DFT results

| Crystal | Space group | Method | Result |
|---|---|---|---|
| WMo2C3 | Amm2 | DFT (PBEsol) | room-temperature resistivity 9.3 μΩ cm |
| Ta2Mo3 | I4/mmm | DFT (PBEsol) | C33 439.8 GPa; C44 86.71 GPa; intraband plasma frequency ω_p (isotropic average) 7.241 eV; intraband plasma frequency ω_p (E ∥ ab) 7.507 eV; Drude ħω_p (c-axis component) 6.678 eV; orientation-averaged ρλ product 7.586 10⁻¹⁶ Ω m² |